First-principles data

According to GGA-PBE, fcc In has a D(E) averaged from about 0.4 eV below to about 0.4 eV above E$_{F}$ of 0.484 states/eV per atom.
At the PET-OMat-S (machine-learned potential) level, CrSi (001) [P2$_{1}$3] (film 6.9 angstroms in thickness) shows a specific surface energy of 2.16 J/m2.
According to PBE0@PBE, AlGaInAs$_{3}$ (010) [Imm2] (film 8.3 angstroms in thickness) has a computed E$_{g}$ of 2.39 eV.
At the LDA level, In2Ga2P3Bi [Cm] shows a computed E$_{g}$ of 0.00 eV.
At the r²SCAN level, a neutral vacancy on the Ti sublattice (V$_{\mathrm{Ti}}$) (site 1 of 2) in Ti$_{5}$SiN$_{8}$ [I-4] (supercell size: 28 atoms) (remark: doubtful) shows a total spin moment m$_{s}$ of the cell of 4 μB.
At the WC level, PVO$_{4}$ [I-4] (remark: doubtful) shows an orientationally averaged effective hole mass (harmonic average) of 6.512 m₀.
According to GGA-PBE, Sn$_{2}$CuAu (010) [Imm2] (film 5.3 angstroms in thickness) has a D(E) averaged from about 0.2 eV below to about 0.2 eV above E$_{F}$ of 0.588 states/eV per atom.
According to LDA, Sb substituting for Cd in defect chalcopyrite CdAl2Te4 [I-4] (1 in 5) has a unit-cell edge length a of 6.207 angstrom, a lattice constant c of 11.41 angstrom, an average distance from the dopant site to its 4 nearest neighbors of 2.984 angstrom and a relative change in mean atomic volume of 1.865 %.
At the r²SCAN+D4 level, wurtzite CdTe (10-10) (film 4.0 angstroms in thickness) shows an ionization potential of 5.56 eV. Experiment gives CdTe (phase not stated) an ionisation energy of 5.78 eV (p-type, quoted as hole affinity).
At the PBE+U level, Ba on the Cs site (Ba$_{\mathrm{Cs}}$) in MnCs$_{2}$Te$_{2}$ [C2/c] (site fraction 1/12) (remark: doubtful: the moment doesn't fit the electron count, so bands are partly filled on this k-mesh) shows a total spin moment m$_{s}$ of the cell of 0.503 μB and a maximum atom-resolved spin moment of 4.536 μB.
According to GGA-PBEsol, a sheet of Zr2Sn2S4TeSe3 has a D(E) averaged from about 0.4 eV below to about 0.4 eV above E$_{F}$ of 0.211 states/eV per atom.
According to GGA-PBEsol, a (100)-cut slab of Ag$_{3}$Mg (≈8 Å thick, Mg → Ca substitution at the outermost Mg sites) has a work function Φ of 3.48 eV.
According to r²SCAN+D3(BJ)-ATM, Na$_{2}$KAsO$_{4}$ (100) [I-42m] (film 5.7 angstroms in thickness) has an ionization potential of 6.20 eV.
According to HSEsol, AlIn$_{4}$As$_{2}$Sb$_{3}$ (11-20) [R3m] (film 4.5 angstroms in thickness) has a computed E$_{g}$ of 1.84 eV.
At the PBE0@PBE level, a free-standing 2D crystal of MoWSTe$_{3}$ [Pmc2$_{1}$] (number of layers: 2) shows a computed minimum direct band gap of 1.928 eV.
At the HSE06 level, B on the C site (B$_{\mathrm{C}}$) (next to 2 Mn and 4 Nb) in MnNbC [Pnc2] (site fraction 1/8) shows a total spin moment m$_{s}$ of the cell of 20.49 μB and a maximum atom-resolved spin moment of 3.106 μB.